Simulation summary

amorphous In-Zn-O with In:Zn = 5:1, Zn atom (bonded to 5 O at 2.03 to 2.16 Å), pristine, quenched model 2 by r2SCAN with semicore states (remark: such values missed their lab check; a learned potential made the glass) => zinc-67 quadrupolar coupling C_Q 23.7 MHz
adsorbate-free Ir(111), surface Ir atom (bonded to H and 9 Ir, and to Si of the adsorbate; 0.2 Å above the adsorbate-free surface's top heavy atom) beside reacted SiH2 (split into SiH (on Ir) and H (on Ir)), at a coverage of 0.98/nm² by PBEsol ΔSCF on r2SCAN+rVV10 geometries (remark: its lab check passed, but had no case like this; other products may be lower) => Ir 4f7/2 core-level binding energy relative to E_F (calibrated against one experimental peak) 60.68 eV, ΔBE(Ir 4f7/2) vs. the substrate peak -0.12 eV
the gas-phase dissociative electron attachment e⁻ + OsMe3 → OsMe2⁻ + CH3 by ωB97M-V//ωB97X-D3(BJ) (remark: not checked against measurements) => thermodynamic energy threshold E_thr at 0 K 1.45 eV
aqueous cleavage of the Si-O bond of Si(OH)2-O in the ring Si(OH)2O(SiH2O) (a cluster model of strained SiO2) by water (helped by H3PO4), 3 added explicit waters, c(etchant) = 1 mol/L, along the associative path by PBE0-D3(BJ)/SMD//B3LYP-D4 (remark: this method missed its lab check) => ΔG(separated reactants → reactant complex) at 25 °C 12.0 kJ mol⁻¹, Gibbs free energy of the first transition state (Si-O bond formation) relative to the separated reactants at 25 °C 34.3 kJ mol⁻¹, Gibbs free energy change for forming the intermediate adduct from the separated reactants at 25 °C 17.8 kJ mol⁻¹, relative free energy of the product complex (PC) at 25 °C, with the sum of the isolated reactants set to zero -86.6 kJ mol⁻¹
layer of atomic tantalum adsorbed on the nitrogen-terminated (10-11) face of ε-TaN, lateral cell area: 1.12 nm² by r2SCAN+rVV10//rev-vdW-DF2 (remark: not checked against measurements; at best metastable in rev-vdW-DF2) => adsorbate formation energy averaged over the layer, 15.2 nm⁻², taking Ta(s) as the zero of energy for Ta 0.61 eV, adsorbate formation energy averaged over the layer, 16.1 nm⁻², taking Ta(s) as the zero of energy for Ta 0.83 eV
β-Si3N4(0001) with 6.0 NH2 and 6.0 NH per nm², Al atom (bonded to C and 2 Cl, and to N of the surface) of intact adsorbed AlMeCl2, coverage 0.67 per nm² by r2SCAN on r2SCAN+rVV10 geometries => ground-state q_Bader(Al) 2.36 e, q_Bader(Al) with the core hole (hole charge included) 2.52 e, gain in QTAIM electron population of the adsorbate due to the core hole (exaggerates the charge transfer) 0.19
Mo(PF3)4 on Si-terminated tetragonal MoSi2(112) by rev-vdW-DF2 (remark: this method missed its lab check; the surface itself rearranges) => formation energy (reference phases: Mo(s), HF(g), PH3(g), H2(g)) -8.62 eV
alpha-BeO, F substituting for O by DD-RSH-CAM (remark: this charge state isn't settled) => nearest-neighbour distance d_NN of F (neighbour: Be), charge -3 1.58 angstrom, F dopant offset from the lattice site at q = -3 0.92 angstrom
an isolated pair of neutral Co and Re atoms, lowest electronic state found, relative to the separate atoms by scalar-relativistic ωB97M-V (remark: not checked against measurements; lacks spin-orbit coupling, which matters here) => interatomic potential energy U(r) at r = 1 Å 133.6 eV, interatomic potential energy U(r) at r = 1.1 Å 79.12 eV, interatomic potential energy U(r) at r = 1.2 Å 46.46 eV, interatomic potential energy U(r) at r = 1.3 Å 27.13 eV, interatomic potential energy U(r) at r = 1.4 Å 15.87 eV, interatomic potential energy U(r) at r = 1.5 Å 9.423 eV
alpha-GaN, Ga-site vacancy paired with Al substituting for Ga, charge -2, spin 1/2, about C1 symmetry, nucleus: Ga with 4 N at 1.94 to 1.96 Å, 4.74 Å from the atom with the most spin by DD-PBE0 on HSE06 geometries => C_Q(⁶⁹Ga) 3.03 MHz, site spin magnetisation (Voronoi-cell integration) 0.003 electrons
Si substituting for Ni at the coincidence interface of Si-terminated NiSi2(111) with Ti-terminated TiN(111), substituting on the most open Ni site, one antisite atom per 0.88 nm², matched at 7:12 surface cells, rotated by 10.9°, TiN strained by -2.8% and -2.8% by r²SCAN (remark: not checked against measurements; an idealized interface, with no sites tried inside the TiN) => energy of the segregated solute minus that of the solute on a substitutional site in bulk NiSi2 -0.94 eV
overall reaction NbCl5(g) + (13/4) SiH3N(CH3)2(g) = NbSi2(s) + (5/4) SiCl4(g) + (13/4) CH3NCH2(g) + (13/2) H2(g) by r2SCAN+rVV10//rev-vdW-DF2 (remark: this method missed its lab check, putting depositions too far uphill) => ΔE_rxn (electronic) 2.86 eV, reaction free energy at 200 °C with each gas at 1 bar -1.63 eV, reaction free energy at 300 °C with each gas at 1 bar -2.40 eV, reaction free energy at 400 °C with each gas at 1 bar -3.18 eV